Calculated properties

Q: What does r2SCAN+rVV10 shifted to the HSE06 gap give for TlRbGeOS2 [#12]?
A: The nb(589 nm) is 2.19, the refractive index at 589 nm for light polarized nearly perpendicular to the ab plane is 2.22 and the index of refraction at 589 nm along a principal axis tilted 4° from a is 2.37.

Task: estimate the r2SCAN shifted to the HSE06 gap result for Na2Al2O7B2 [#9].
Answer: refractive index at 589 nm for light polarized nearly perpendicular to the ab plane 1.51, nb(589 nm) 1.56 and index of refraction at 589 nm along a principal axis tilted 3° from a 1.57

Task: estimate the r2SCAN shifted to the HSE06 gap result for PtPd3Rb2O6 [#166].
Answer: no(589 nm) 2.39 and refractive index n in the crystallographic c direction at λ = 589 nm 1.95

Q: What does r2SCAN+rVV10 shifted to the HSE06 gap give for Tl5NaCl6 [#12]?
A: The refractive index at 589 nm for light polarized nearly perpendicular to the ab plane is 2.13, the nb(589 nm) is 2.14 and the index of refraction at 589 nm along a principal axis tilted 4° from a is 2.14.

Task: estimate the r2SCAN+rVV10 shifted to the HSE06 gap result for Tl(NH3)2Cl [C2/c].
Answer: index of refraction at 589 nm along a principal axis tilted 15° from a 1.85, n at 589 nm along the indicatrix axis 21° from the crystallographic c axis 1.88 and nb(589 nm) 1.89

Task: estimate the r2SCAN+rVV10 shifted to the HSE06 gap result for ULa3Rb4Te8 [#166].
Answer: no(589 nm) 2.42 and refractive index n in the crystallographic c direction at λ = 589 nm 2.33

Q: What does r2SCAN shifted to the HSE06 gap give for MnLi5H8 [#65]?
A: The index of refraction along a at a wavelength of 589 nm is 1.80, the nb(589 nm) is 1.80 and the refractive index n in the crystallographic c direction at λ = 589 nm is 1.85.

Q: What does r2SCAN shifted to the HSE06 gap give for GdTmP2O8 [#119]?
A: The no(589 nm) is 1.68 and the refractive index n in the crystallographic c direction at λ = 589 nm is 1.75.

Q: What does r2SCAN+rVV10 shifted to the HSE06 gap give for CsLaHgS3 [Cmcm]?
A: The index of refraction along a at a wavelength of 589 nm is 2.40, the nb(589 nm) is 2.28 and the refractive index n in the crystallographic c direction at λ = 589 nm is 2.47.

Q: What does r2SCAN shifted to the HSE06 gap give for RhTlF5 [#15]?
A: The nb(589 nm) is 2.03, the n (λ = 589 nm, E nearly ⊥ bc) is 2.12 and the n at 589 nm along the indicatrix axis 7° from the crystallographic c axis is 2.13.

Task: estimate the r2SCAN shifted to the HSE06 gap result for La2BaO4 [#63].
Answer: index of refraction along a at a wavelength of 589 nm 2.03, nb(589 nm) 2.03 and refractive index n in the crystallographic c direction at λ = 589 nm 1.98

Task: estimate the r2SCAN+rVV10 shifted to the HSE06 gap result for BiSrNa [#189].
Answer: no(589 nm) 4.42 and refractive index n in the crystallographic c direction at λ = 589 nm 3.65

Q: What does r2SCAN+rVV10 shifted to the HSE06 gap give for USe2Br2 [#2]?
A: The n at 589 nm along the indicatrix axis 13° from the crystallographic c axis is 2.28, the index of refraction at 589 nm along a principal axis tilted 42° from a is 2.47 and the index of refraction at 15° to the b-axis for a wavelength of 589 nm is 2.48.

Q: What does r2SCAN shifted to the HSE06 gap give for U3RhCs2O12 [#166]?
A: The no(589 nm) is 2.34 and the refractive index n in the crystallographic c direction at λ = 589 nm is 2.20.

Task: estimate the r2SCAN+U shifted to the HSE06 gap result for MnSiO3 clinopyroxene.
Answer: n at 589 nm along the indicatrix axis 50° from the crystallographic c axis 1.72, nb(589 nm) 1.74 and index of refraction at 589 nm along a principal axis tilted 37° from a 1.75
Experimentally, MnSiO3 (amorphous, glass) has a refractive index of 1.7 (at 589 nm).

Q: What does r2SCAN+rVV10 shifted to the HSE06 gap give for ScBiTe3 [#160]?
A: The no(589 nm) is 5.03 and the refractive index n in the crystallographic c direction at λ = 589 nm is 5.33.

Task: estimate the r2SCAN+rVV10 shifted to the HSE06 gap result for TmEr3K4Te8 [#166].
Answer: no(589 nm) 2.87 and refractive index n in the crystallographic c direction at λ = 589 nm 2.57

Task: estimate the r2SCAN+rVV10 shifted to the HSE06 gap result for BeInCl3 [C2/m].
Answer: n at 589 nm along the indicatrix axis 13° from the crystallographic c axis 1.98, index of refraction at 589 nm along a principal axis tilted 16° from a 2.01 and nb(589 nm) 2.02

Task: estimate the r2SCAN shifted to the HSE06 gap result for La2PdPtO6 [C2/m].
Answer: n (λ = 589 nm, E nearly ⊥ bc) 2.48, nb(589 nm) 2.60 and n at 589 nm along the indicatrix axis 8° from the crystallographic c axis 2.65

Q: What does r2SCAN+U shifted to the HSE06 gap give for VGa2ZnO6 [#15]?
A: The refractive index at 589 nm for light polarized nearly perpendicular to the ab plane is 1.93, the nb(589 nm) is 1.95 and the index of refraction at 589 nm along a principal axis tilted 5° from a is 2.15.

Task: estimate the r2SCAN shifted to the HSE06 gap result for BaK4Ge3O9 [#5].
Answer: n at 589 nm along the indicatrix axis 18° from the crystallographic c axis 1.66, index of refraction at 589 nm along a principal axis tilted 18° from a 1.67 and nb(589 nm) 1.67

Task: estimate the r2SCAN+U shifted to the HSE06 gap result for V3O2F6 [#2].
Answer: n at 589 nm along the indicatrix axis 17° from the crystallographic c axis 1.72, index of refraction at 589 nm along a principal axis tilted 17° from a 1.95 and index of refraction at 12° to the b-axis for a wavelength of 589 nm 3.21

Task: estimate the r2SCAN+rVV10 shifted to the HSE06 gap result for TiCu2S3 [#11].
Answer: nb(589 nm) 3.00, index of refraction at 589 nm along a principal axis tilted 35° from a 3.06 and n at 589 nm along the indicatrix axis 43° from the crystallographic c axis 4.27

Task: estimate the r2SCAN shifted to the HSE06 gap result for KNa3Cu2As2 [Pm].
Answer: index of refraction at 589 nm along a principal axis tilted 38° from a 2.76, n at 589 nm along the indicatrix axis 51° from the crystallographic c axis 3.38 and nb(589 nm) 5.36